TiVCSi in P-3m1, -1.6% uniaxial strain along [0001] / AM05 / electronic DOS in a window of about ±0.2 eV centered on the Fermi energy: 0.419 states/eV per atom / strain energy per atom: 2.637 meV/atom / uniaxial stress (tension positive): -4.609 GPa
bcc SF6, at 2 GPa / HSE06+D3 / mean nearest-neighbor separation: 1.559 Å / shortest F–X distance (X in the first shell): 1.559 Å / first-shell F bond distance (max.): 1.559 Å